Calculated properties

Task: estimate the r2SCAN result for a (101) slab of Ta2WC3 in Pnma.
Answer: vacuum work function 4.7 eV